Simulation summary

Calculations on ScAlO3 perovskite [Pnma] with HSE06 hybrid DFT yield a calculated Eg of 6.57 eV.